Computed values

Al$_6$P$_5$As in Pm, no. 6 by DFT (PBE) → reciprocal of the direction-averaged inverse hole effective mass 0.330 m_0
HfO2 in P42/nmc, -3.6% biaxial strain in the (100) plane by DFT (PBEsol) (remark: doubtful) → reciprocal of the direction-averaged inverse hole effective mass 1.537 m_0
cubic KTO, +2.4% (111) biaxial strain, out-of-plane dimension fixed by r2SCAN meta-GGA (remark: doubtful) → reciprocal of the direction-averaged inverse hole effective mass 1.530 m_0
Zn2SSe in P3m1, -3.6% biaxial strain in the (0001) plane, other dimensions held by r2SCAN meta-GGA → reciprocal of the direction-averaged inverse hole effective mass 0.429 m_0, ΔE vs. the undeformed cell 32.97 meV/atom, direction-averaged in-plane stress σ$_{ip}$ (positive for tension) -7.301 GPa
KSrHfBiO$_6$ in F$\bar{4}$3m, no. 216, +1.5% (111) biaxial strain, out-of-plane dimension fixed by DFT (PBE) (remark: doubtful) → reciprocal of the direction-averaged inverse hole effective mass 1.424 m_0
HfSnO$_4$ in P2/c, no. 13 by DFT (PBE) → reciprocal of the direction-averaged inverse hole effective mass 2.126 m_0
HfZrSi2O8 in I-4m2, -1.5% biaxial strain in the (110) plane by DFT (PBEsol) → reciprocal of the direction-averaged inverse hole effective mass 2.181 m_0, ΔE vs. the undeformed cell 5.316 meV/atom, direction-averaged in-plane stress σ$_{ip}$ (positive for tension) -5.153 GPa
vanadyl arsenate (VAsO$_5$) in P$\bar{1}$, no. 2, +3% (001) biaxial strain by DFT-LDA (remark: doubtful) → reciprocal of the direction-averaged inverse hole effective mass 6.401 m_0